r²SCAN+rVV10 gives the reaction Ta-N + NH3 → Ta-NH2 + H-N of one molecule with one Ta-N bond in amorphous Ta3N5 network (at one 2.04 Å bond picked as typical, with the attacked Ta bonded to 6 N, and the leaving N to 4 Ta at angles of 99°, 112° and 127° to the bond, with the molecule beside it, before it reacts) (remark: a learned potential made the glass; other bonds change too) a Bader effective charge of the Ta being attacked of 2.50 e, a QTAIM charge of the leaving N atom of -1.63 e, a q_Bader(N of the molecule) of -1.30 e and a net atomic charge of the transferred H from Bader analysis of 0.44 e.